[r2SCAN+rVV10] cluster of 2 cobalt atoms on a silanized, (101)-oriented α-cristobalite SiO2 substrate with 2.4 trimethylsilyloxy and 2.4 OH groups per square nanometre, without surface reaction (remark: this method missed its lab check; an atom lies within the surface; may include a change of the surface itself; rests on an intact structure that is metastable against reacting with the surface): energy difference between heaped or upright and flat-lying structures (former minus latter) = 0.16 eV
[LAK on r2SCAN geometries] amorphous InGaZnO_x (In/Ga/Zn molar ratio 3/1/1), Zn atom (bonded to 6 O at 2.00 to 2.39 Å), melt-quench model no. 8, without defects (remark: such values missed their lab check; a learned potential made the glass): C_Q(⁶⁷Zn) = -17.6 MHz
[RPBE ΔSCF on r2SCAN+rVV10 geometries] Ir(111) (clean surface), C atom (bonded to 3 H and N; one of 8 alike) of intact adsorbed Ti(NMe2)4, surface coverage 0.98 nm⁻² (remark: not checked against measurements): core-level C 1s binding-energy shift (relative to C bonded to 3 H and N in gaseous Ti(NMe2)4, a mean over 8 such atoms, after adding the adsorbate-free surface's work function) = -0.20 eV
[GGA-PBEsol] β-Si3N4(0001) (NH2: 6.0 nm⁻², NH: 6.0 nm⁻²), band of the Si-N stretch of NH2 bonded to Si (mixed with the motion of the slab's own bonds; 3 modes per cell) at the reacting site after the step N-H* + Hf(MeCp)2Me(OMe) → N-Hf(MeCp)2(OMe)* + CH4, lateral cell size 1.5 nm² (remark: such values missed their lab check in r2SCAN+rVV10; the product may have lower forms): harmonic freq. (intensity-weighted avg.) = 841 cm-1
[rev-vdW-DF2] CHCHCHCHCCH_ads on copper (111): nearest-neighbour C_ads–Cu_surf distance = 1.99 Å, longest carbon-carbon bond length in the adsorbate = 1.44 Å
[PBE0-D3(BJ) on r2SCAN+rVV10 geometries] amorphous MgSiO3, reaction Mg-O + H2 → Mg-H + H-O of one molecule with one Mg-O bond, at one 2.02 Å bond picked for a low product, with the attacked Mg bonded to 5 O, and the leaving O to 1 Si and 2 Mg at angles of 91° and 137° to the bond (remark: not checked against measurements; a learned potential made the glass; other bonds change too; the search is unsure in glasses with a metal; counted from a lower form of the glass): reactant complex energy with respect to the isolated molecule and the empty glass = -0.03 eV
[CCSD(T)//ωB97X-D3(BJ)] the gas-phase ligand exchange MoO2(CH3)Br + Al(CH3)3 → MoO2(CH3)2 + Al(CH3)2Br (remark: not checked against measurements): heat of reaction ΔH at 298 K = -22.7 kJ/mol
[r2SCAN on HSE06 geometries] HfO2 (hafnium oxide) (#29), Ta on the Hf site adjacent to C on the O site, charge 0, spin 1/2, on the O site with 3 Hf at a mean 2.10 Å, about C1 symmetry, nucleus: Ta with 1 C at 1.96 Å and 6 O at 2.04 to 2.25 Å, part of the defect, 1.96 Å from the atom with the most spin (remark: transition-metal guests' couplings missed their lab check; this charge is never the stable one; the electron may be partly the host's own; the orbital term is left out, and may be large; the isotropic part lacks core polarization; in a test radical the isotropic part was over 25% off the all-electron value): ¹⁸¹Ta anisotropic hyperfine parameter b (A∥ = a + 2b) = -10.6 MHz
[LAK on r2SCAN geometries] amorphous InGaZnO_x (In/Ga/Zn molar ratio 2/1/3), O atom (bonded to 1 In and 2 Zn; 3.70 Å from the defect) at an O vacancy (charge +2; the missing O was bonded to 1 In and 3 Zn; nearest metals Zn at 1.9 Å, Zn at 2.1 Å, In at 2.5 Å, Zn at 2.6 Å and Zn at 3.1 Å) (remark: such values missed their lab check; a learned potential made the glass): oxygen-17 quadrupolar coupling C_Q = -3.07 MHz
[optB88-vdW//rev-vdW-DF2] reaction Al(CH3CH(CH2)CH3)(dmap)* → Al(CH3CH(CH2)CH3)* + dmap* on Al/Cu-terminated θ-CuAl2(101), dmap: 1-dimethylamino-2-propoxide (remark: this method puts whole depositions too far uphill): ΔE_rxn (species adsorbed separately) = 0.52 eV
[harmonic transition-state theory on optB88-vdW//rev-vdW-DF2] dissociation of adsorbed cyclo[C(CH3)(SiH2)CHCHCHCH] into adsorbed cyclo[C(CH3)(SiH)CHCHCHCH] and adsorbed H on the Si-terminated ZrSi2(021) slab (axis convention c < a < b) (remark: the same calculation in rev-vdW-DF2 missed its lab check on barriers; the barrier may be too low, as DFT didn't follow the whole path): log10 of the forward rate coefficient in s⁻¹ at 200 °C = 9.0, log10 of the forward rate coefficient in s⁻¹ at 300 °C = 10.0, log10 of the forward rate coefficient in s⁻¹ at 400 °C = 10.7, log10 of the reverse rate constant in s⁻¹ at 300 °C, per site at unit coverages = 8.4
[r²SCAN] HfZrO4 (P-1), Rh on Hf's site, an ordered alloy: distance between Rh and its nearest neighbor O in the -5 charge state = 2.02 Å, off-center displacement of Rh (charge state -5) = 1.54 Å
[r2SCAN+rVV10] diamond(111) with one C–H bond at each surface C atom, band of the bend of CH bonded to three C (mixed with the motion of the slab's own bonds; 10 modes per cell) at the reacting site before the step C-H* + Hf(NMe2)4 → C-Hf(NMe2)3* + HNMe2, lateral cell size 0.9 nm² (remark: not checked against measurements): integrated IR absorption intensity per cell, polarised along the surface normal = 0.0 km/mol
[PBE0-D3(BJ)/SMD//B3LYP-D4] splitting of Si(CH3)F2–OSiH3 (a cluster mimicking low-k organosilica) at the Si–O bond by HF and H3O⁺ acting together in water, explicit solvation by 3 extra waters, 1 molar etchant in preassociated form, associative channel (remark: this method missed its lab check): ΔG(separated reactants → reactant complex) at 25 °C = 36.7 kJ/mol, Gibbs free energy difference ΔG at 25 °C of transition state 1 (Si-F formation accompanied by H transfer) with respect to the sum of the isolated reactants = 70.6 kJ/mol, free energy of intermediate 1 (adduct) at 25 °C with respect to the separated reactants = 67.8 kJ/mol, ΔG(separated reactants → TS2) at 25 °C with 2 H transfers in TS2 = 63.3 kJ/mol, ΔG of the second intermediate vs. separated reactants (adduct, 25 °C) = 54.4 kJ/mol, free energy of the third transition state (Si-O bond breaking) with respect to the isolated reactants at 25 °C = 61.9 kJ/mol
[r2SCAN on r2SCAN+rVV10 geometries] hydroxylated rutile SnO2(110) (OH_t 4.7 nm⁻², OH_br 4.7 nm⁻²), F atom (in F5W; bonded to W; accepting an H bond from O; one of 4 alike) of the adsorbed product of the step O-H* + WF6 → O-WF5* + HF, surface coverage 0.78 nm⁻² (remark: the product may have lower forms): ground-state QTAIM charge of F = -0.63 e, atoms-in-molecules (AIM) charge on F with the core vacancy present and its charge counted = 0.04 e, number of electrons gained by the adsorbate on core-hole formation from Bader analysis, which overestimates the charge transfer = 0.18, highest minus lowest initial-state F 1s core-level shift (CLS) among like atoms = 0.46 eV
[HSE06 on r2SCAN geometries] GaP (F-43m) with Be replacing 3.12% of the Ga atoms (7.7×10²⁰ cm⁻³), neutral dopants in a periodic supercell, undoped r2SCAN lattice parameters, without SOC (remark: not checked against measurements): E_VBM − EF of the pure host at equal hole concentration with a homogeneous compensating background charge = 0.223 eV
[LAK on r2SCAN geometries] In-Zn-O in the amorphous phase (In:Zn at. ratio 1:2), In atom (bonded to 4 O; to 5 O without the defect; 2.75 Å from the defect) at an O vacancy holding one H (charge +1; as H on metal; the missing O was bonded to 2 In and 2 Zn; nearest metals Zn at 1.9 Å, In at 2.3 Å, Zn at 2.6 Å, In at 2.7 Å and Zn at 3.1 Å) (remark: such values missed their lab check, which had only other elements; a learned potential made the glass): indium-115 quadrupolar coupling C_Q = -105 MHz
[r2SCAN with half a core hole] amorphous InGaZnO_x (In/Ga/Zn molar ratio 1/3/6), O atom (neighbours Ga at 1.88 Å (which has 4 O), Zn at 2.06 Å (4 O), Zn at 2.09 Å (4 O), In at 2.17 Å (5 O); 2.38 Å from the defect) at an O vacancy (charge +2; the missing O was bonded to 1 Ga and 3 Zn; nearest metals Zn at 2.2 Å, Ga at 2.3 Å, Zn at 2.5 Å, Zn at 2.6 Å and Ga at 3.1 Å), convolved with a 1 eV broadening function, energies calibrated on the observed peak of ZnO (remark: not checked against measurements; a learned potential made the glass; includes a lasting rearrangement of the glass): absolute height of the 1st of 4 peaks in the oxygen K-edge absorption spectrum = 1.27 Mb, maximum cross-section σ_max of O K-edge absorption peak 2 of 4 = 0.99 Mb, O K-edge XAS peak height (absolute cross section, 3rd of 4 peaks) = 0.85 Mb, O K-edge XAS peak cross-section (peak 4 of 4) = 0.52 Mb
[r2SCAN ΔSCF on r2SCAN+rVV10 geometries] Co(0001) (clean surface), surface Co atom (bonded to 9 Co, and to 2 Si of the adsorbate; 0.1 Å above the adsorbate-free surface's top heavy atom) beside intact adsorbed Si2H6, surface coverage 1.19 nm⁻² (remark: its lab check passed, but had no case like this; partly dissociated, with a bond stretched by over 18%; at best metastable, as a reacted form is lower; about the mean of a spin-split line): binding energy offset of the cobalt 2p3/2 photoemission peak from the substrate's own peak = 0.07 eV, Co 2p3/2 initial-state shift vs. the substrate line = -0.08 eV, Co 2p3/2 final-state shift vs. the substrate line = 0.15 eV
[optB88-vdW//rev-vdW-DF2] the reaction Rh(acac)3* → Rh(acac)2* + acac* on Rh(211) precovered with 5.6 NH per nm², 1.78 nm² cell, acac: acetylacetonate (remark: the same calculation in rev-vdW-DF2 missed its lab check on clean surfaces' barriers; any barrier to entering the layer is left out; DFT didn't follow the whole path): TS energy vs. gas-phase reactant = -0.40 eV
[r2SCAN on r2SCAN+rVV10 geometries] Ru(0001) (clean surface), surface Ru atom (bonded to 9 Ru, and to Al of the adsorbate; level with the adsorbate-free surface's top heavy atom) beside intact adsorbed AlMeCl2, surface coverage 0.99 nm⁻² (remark: at best metastable, as a reacted form is lower): ground-state QTAIM charge of Ru = -0.55 e, atoms-in-molecules (AIM) charge on Ru with the core vacancy present and its charge counted = -0.76 e
[optB88-vdW on rev-vdW-DF2 geometries] uncoated GaN(10-10) substrate, ordered monolayer of the carboxylic acid C19H38O2 (R-COOH → RCOO* + H*, R = octadecyl, H* on a surface anion), molecules packed at 2.43 per nm², 2 to a cell (remark: this kind of calculation missed its lab check; such changes were mostly too negative): work function shift relative to the uncoated surface, from the vacuum potential step in the absence of band bending = -1.08 eV
[rev-vdW-DF2] Al(CH2CHCH2)(N(CH3)2)/Ni2Al3(10-11) (Al-terminated): d(C–N) in the adsorbate = 1.48 Å
[r²SCAN] Ga-Zn-O in the amorphous phase (Ga:Zn at. ratio 1:5), O atom (bonded to 1 Ga and 2 Zn; 3.64 Å from the defect) at interstitial H (charge -1; as H on metal; nearest metals Zn at 1.7 Å, Zn at 1.7 Å, Ga at 2.9 Å, Zn at 3.2 Å and Zn at 3.2 Å) (remark: such values missed their lab check; a learned potential made the glass; usually not the lowest form at this charge): oxygen-17 quadrupolar coupling C_Q = 4.73 MHz, ηQ = 0.02
[LDA] Hf-substituted perovskite BaZrO3 (6 Hf on Zr sites per 8 formula units), one quasi-random cell, stress-free, space group Pmma, pseudocubic axes a ≤ b ≤ c (remark: the same calculation in r2SCAN+rVV10 missed its lab check; its symmetry isn't settled): soft-mode frequency ωs in the a direction = 108 cm-1, soft-mode frequency (E ∥ b) = 110 cm-1, soft-mode wavenumber along c = 116 cm-1, relative weight of the soft mode in the phonon part of the permittivity (E ∥ a) = 0.33, fractional soft-mode contribution to ε_ion along b = 0.37, Δε_soft/ε_ion along c = 0.35
[optB88-vdW//rev-vdW-DF2] H atom adsorbed on Mo(110) at an I precoverage of 5.3 nm⁻², simulation cell of 1.12 nm² in the surface plane (remark: the same calculation in rev-vdW-DF2 missed its lab check on clean surfaces): formation energy with H2(g) as the reference state = -0.57 eV, shift in adsorption energy vs. the clean surface (positive if weaker) = 0.10 eV
[PBEsol on HSE06 geometries] alpha-alumina (#167), N on the O site adjacent to Mg on the Al site, charge -1, spin 1/2, about C1 symmetry, nucleus: Al with 5 O at 1.88 to 1.97 Å and 1 N at 1.96 Å, 1.96 Å from the atom with the most spin (remark: the isotropic part lacks core polarization): isotropic hyperfine parameter a for ²⁷Al = -13.5 MHz, ²⁷Al dipolar hyperfine coupling b (A∥ = a_iso + 2b) = 1.43 MHz
[rev-vdW-DF2] Pt(111) (clean), band of the Mo-O stretch of O bonded to Mo (one mode per cell) at the reacting site after the step MoO2Cl2 → MoO2Cl* + Cl*, lateral cell size 1.1 nm² (remark: the product may have lower forms): mean internuclear distance r of the bonds taking part in the stretch = 1.692 Å
[r2SCAN ΔSCF on r2SCAN+rVV10 geometries] OH-covered β-Ga2O3(010) (terminal hydroxyl density 5.8 nm⁻², bridging hydroxyl density 5.8 nm⁻²), O atom (in C4H10AlO; bonded to C and Al, and to Ga of the surface; accepting an H bond from O) of the adsorbed product of the step O-H* + AlMe2(OiPr) → O-AlMe(OiPr)* + CH4, surface coverage 0.73 nm⁻² (remark: its lab check passed, but had no case like this; the product may have lower forms): O 1s BE (vs. E_vac of the adsorbate-free surface, one-point calibration to experiment) = 536.57 eV, binding energy offset of the oxygen 1s photoemission peak from the substrate's own peak = 0.83 eV, O 1s initial-state shift vs. the substrate line = 0.33 eV, O 1s final-state shift vs. the substrate line = 0.50 eV
[PBE0-D3(BJ)//ωB97X-D3(BJ)] the gas-phase ligand exchange MoCp2Cl2 + Si2H6 → MoHCp2Cl + SiH3SiH2Cl (remark: not checked against measurements): enthalpic barrier at 298 K from infinitely separated reactants along the singlet reaction path = 125.5 kJ/mol
[HSE06] interstitial H in the Al2O3/Ge(001) interface region, 2.2 Å into the amorphous Al2O3 from interface 2, the lower (001) face of Ge against Al2O3, bonded to 1 O at charge +1, bonded to 1 O at charge -1 (remark: one site in one model): integrated spin density in charge state +1 = 0.00 μB, shortest interatomic distance from the H atom to a bonded neighbour, O, charge state +1 = 0.959 Å, IAO charge of the H atom, charge state +1 = 0.38 e
[HSE06 on r2SCAN geometries] amorphous In-Ga-Zn oxide (In:Ga:Zn = 3:2:1), In atom (bonded to 6 O; 3.45 Å from the defect) at an O vacancy holding one H (charge -1; as H on metal; the missing O was bonded to 2 In and 2 Ga; nearest metals Ga at 1.7 Å, Ga at 1.9 Å, In at 2.9 Å, In at 3.4 Å and In at 3.4 Å) (remark: such values missed their lab check, which had only other elements; a learned potential made the glass; it may ionize in a larger cell; metals trap two of the electrons, and in HSE06 such forms are almost never as stable as charge +1; includes a lasting rearrangement of the glass): indium-115 quadrupolar coupling C_Q = 109 MHz